First-principles data

Task: estimate the r2SCAN meta-GGA result for NiV2S4 (C2/m).
Answer: average Bader charge of Ni 0.82 e, average Bader charge of V 1.50 e and average Bader charge of S -0.96 e

Task: estimate the r2SCAN+U result for CrNbF6 (I4/mmm).
Answer: E(VB) − E(VB−1) in the spin channel of the valence-band maximum 0.43 eV

Q: What does r2SCAN meta-GGA give for BaHfH$_{6}$ (P2/c)?
A: The calculated E$_{g}$^dir is 3.18 eV and the calculated band gap in the presence of spin-orbit coupling is 3.01 eV.

Task: estimate the r2SCAN meta-GGA result for Mn2Pt5In (Pbam).
Answer: average Bader charge of Mn 1.07 e, average Bader charge of Pt -0.60 e and average Bader charge of In 0.86 e

Task: estimate the r2SCAN meta-GGA result for Cu$_{2}$NiSe$_{4}$ (P$\bar{1}$).
Answer: shortest Cu–Se distance 2.38 angstrom and shortest Ni–Se distance 2.44 angstrom

Q: What does r2SCAN meta-GGA give for SrCe2PN5 (I4/mcm)?
A: The Pugh's ductility index (B/G) is 1.82, the longitudinal wave speed c$_{L}$ is 6.50 km/s, the shear wave velocity is 3.66 km/s, the mean sound speed is 4.07 km/s, the θ$_{D}$ is 511 K and the amorphous limit of the lattice thermal conductivity is 1.4 W m-1 K-1.

Q: What does r2SCAN+rVV10 give for NiCrTe$_{4}$ (P2/m)?
A: The Drude plasma frequency is 3.06 eV, the v$_{F}$,rms is 5.14 ×10⁵ m/s, the ρ$_{0λ}$ product is 29.2 ×10⁻¹⁶ Ω m², the lowest free-carrier plasma energy is 2.23 eV, the ħω_p (max) is 3.85 eV and the product of bulk resistivity and mean free path (ρ$_{0λ}$) along the optimal axis is 19.2 ×10⁻¹⁶ Ω m².

Q: What does r2SCAN meta-GGA give for the 119Sn Mössbauer spectrum of Mg5Sn6 (C2/m)?
A: The mean isomer shift δ with respect to CaSnO$_{3}$ or SnO$_{2}$ is 2.44 mm/s.

Q: What does r2SCAN meta-GGA give for scandium zirconate (Sc$_{4}$Zr$_{3}$O$_{12}$) (P$\bar{1}$)?
A: The scandium 3d occupation number per atom is 1.2, the occupied Sc 3d band centre relative to the VBM is -2.42 eV, the zirconium 4d occupation number per atom is 1.7, the occupied Zr 4d band centre relative to the VBM is -3.02 eV, the oxygen 2p occupation number per atom is 5.0 and the occupied O 2p band centre relative to the VBM is -1.95 eV.

Q: What does r2SCAN meta-GGA give for Ca$_{2}$Rh$_{4}$AgSb$_{3}$ (P$\bar{4}$m2)?
A: The volume per atom is 20.6 Å3/atom.

Task: estimate the r2SCAN+rVV10 result for K$_{2}$Sn$_{5}$Cl$_{12}$ (C2/m).
Answer: energy above hull (E$_{hull}$) 69 meV per atom, E$_{coh}$ 3.24 eV atom⁻¹, D$_{calc}$ 3.32 g cm⁻³ and formation energy per atom including spin-orbit coupling -1.391 eV atom⁻¹

Q: What does r2SCAN meta-GGA give for thortveitite-type Cd2As2O7 (C2/m)?
A: The shear modulus is 35.7 GPa, the Young's modulus of elasticity is 96.2 GPa, the negative ratio of transverse to axial strain is 0.35, the D$_{calc}$ is 5.34 g cm⁻³, the K is 102 GPa and the A^U is 0.90.

Q: What does r2SCAN meta-GGA give for Zr$_{2}$NiZn$_{3}$ (P6$_{3}$/mmc)?
A: The real part of the dielectric constant at a wavelength of 633 nm is -5.3 and the ε″(633 nm) is 18.

Task: estimate the r2SCAN meta-GGA result for ZrNbGa$_{6}$ (P4/mmm).
Answer: average Bader charge of Zr 1.25 e, average Bader charge of Nb 0.71 e and average Bader charge of Ga -0.33 e

Task: estimate the r2SCAN+rVV10 result for CuAu2Br6 (P21/c).
Answer: magnitude of the Cu spin magnetic moment with spin-orbit coupling 0.47 Bohr magnetons

Q: What does r2SCAN+rVV10 give for LiInThBr6 (P-31c)?
A: The energy spacing of the two uppermost valence bands is 0.49 eV.

Q: What does r2SCAN meta-GGA give for Y$_{8}$AgIn$_{3}$ (P6$_{3}$mc)?
A: The shortest Y–Ag distance is 2.87 angstrom, the shortest Y–In distance is 3.11 angstrom and the NN Y–Y separation is 3.44 angstrom.

Q: What does r2SCAN meta-GGA give for MnFeNi14 (P4/mmm)?
A: The average Bader charge of Mn is 0.68 e, the average Bader charge of Fe is 0.52 e and the average Bader charge of Ni is -0.09 e.

Q: What does r2SCAN+rVV10 give for InTi$_{4}$Te$_{8}$ (R$\bar{3}$m) (remark: metallic, and in good metals electrons carry most of the heat)?
A: The Pugh's ductility index (B/G) is 1.26, the longitudinal wave speed c$_{L}$ is 3.01 km/s, the shear wave velocity is 1.87 km/s, the mean sound speed is 2.06 km/s, the θ$_{D}$ is 198 K and the amorphous limit of the lattice thermal conductivity is 0.39 W m-1 K-1.

Q: What does r2SCAN meta-GGA give for lead sesquioxide (Pb$_{2}$O$_{3}$) (P2$_{1}$/c)?
A: The n-type DOS effective mass is 2.5 m_0, the effective conduction band density of states (300 K) is 9.8e+19 cm⁻³, the gap to the next-higher conduction band is 0.74 eV, the hole mass is 2.2 m_0, the m$_{dh}$* is 4.3 m_0 and the hole effective density of states (Nv) at 300 K is 2.2e+20 cm⁻³.

Task: estimate the r2SCAN+rVV10 result for C$_{16}$H$_{14}$BN$_{6}$Tl (P2$_{1}$).
Answer: shear modulus 3.7 GPa, Young's modulus of elasticity 10.1 GPa, negative ratio of transverse to axial strain 0.37, D$_{calc}$ 2.14 g cm⁻³, K 12.7 GPa and A^U 3.4

Q: What does r2SCAN+rVV10 give for La$_{6}$GeAs$_{2}$Te$_{3}$ (C2/m)?
A: The occupied Ge 4p band center relative to the Fermi level is -1.35 eV, the arsenic 4s occupation number per atom is 1.5, the occupied As 4s band center relative to the Fermi level is -10.52 eV, the arsenic 4p occupation number per atom is 3.8, the occupied As 4p band center relative to the Fermi level is -2.54 eV and the tellurium 5s occupation number per atom is 1.6.

Task: estimate the r2SCAN meta-GGA result for Mg3TiIr4 (P4/mmm).
Answer: average Bader charge of Mg 1.62 e, average Bader charge of Ti 1.62 e and average Bader charge of Ir -1.62 e

Q: What does r2SCAN meta-GGA give for K$_{2}$SbCl$_{3}$F$_{2}$ (P2$_{1}$2$_{1}$2$_{1}$)?
A: The chlorine 3p occupation number per atom is 5.6, the occupied Cl 3p band centre relative to the VBM is -1.55 eV, the fluorine 2p occupation number per atom is 5.6 and the occupied F 2p band centre relative to the VBM is -3.91 eV.

Q: What does r2SCAN meta-GGA give for TlSc3(BO3)4 (R32)?
A: The Tl-site V$_{zz}$ is -5.42 ×10²¹ V/m², the η$_{Q}$(Tl) is 0.00, the Sc-site V$_{zz}$ is -1.99 ×10²¹ V/m², the η$_{Q}$(Sc) is 0.38, the abs(C$_{Q}$) for Sc is 10.6 MHz and the highest zero-field quadrupole resonance frequency of the Sc nuclei is 2.23 MHz.

Task: estimate the r2SCAN meta-GGA result for V$_{3}$WMo$_{4}$ (P4/mmm).
Answer: ⟨ε$_{2}$^inter⟩ (800–2500 nm) 35

Q: What does r2SCAN meta-GGA give for Nb$_{6}$RuPd (Pm$\bar{3}$)?
A: The Fermi-level DOS projected onto Nb 4d orbitals (per eV per Nb atom) is 0.73, the Fermi-level DOS projected onto Ru 4d orbitals (per eV per Ru atom) is 0.26 and the Fermi-level DOS projected onto Pd 4d orbitals (per eV per Pd atom) is 0.51.

Q: What does r2SCAN meta-GGA give for WRhPt (Imm2)?
A: The volume per atom is 14.7 Å3/atom.

Q: What does r2SCAN meta-GGA give for La2MgCSb (P4/mmm)?
A: The absorptive part of the interband relative permittivity at 0.5 eV is 8.5, the absorptive part of the interband relative permittivity at 0.75 eV is 7.6, the absorptive part of the interband relative permittivity at 1 eV is 11, the absorptive part of the interband relative permittivity at 1.25 eV is 13, the absorptive part of the interband relative permittivity at 1.5 eV is 11 and the absorptive part of the interband relative permittivity at 2 eV is 7.8.

Q: What does r2SCAN+rVV10 give for Y$_{4}$PdTe$_{2}$Se (P2/m)?
A: The reflectance at 450 nm is 31 %, the reflectance at 550 nm is 24 %, the reflectance at 633 nm is 27 % and the reflectance at 650 nm is 28 %.

Q: What does r2SCAN+rVV10 give for Rb$_{2}$SiTe$_{2}$Se (C2/m)?
A: The b-axis hole mass m$_{h}$,b is 1.0 m_0, the hole eff. mass (9° from ab-plane normal) is 1.7 m_0 and the hole mass 9° off the a-axis is 7.0 m_0.

Q: What does r2SCAN meta-GGA give for YScRu$_{2}$ (Fm$\bar{3}$m)?
A: The reflectance at 450 nm is 37 %, the reflectance at 550 nm is 45 %, the reflectance at 633 nm is 38 % and the reflectance at 650 nm is 37 %.